At the rev-vdW-DF2 level, SnPbGe2 (P3m1) shows a formation energy of 0.16 eV per atom.
At the DFT (PBEsol) level, AgZnAsO4 (I-4, tetragonal) shows a formation energy of -1.08 eV per atom.
At the BEEF-vdW level, MgLuZn (P-62m, hexagonal) shows a formation energy of -0.23 eV per atom.
At the DFT-LDA level, Cd2Zn2Se3Te (C2) shows a formation energy of -0.54 eV per atom.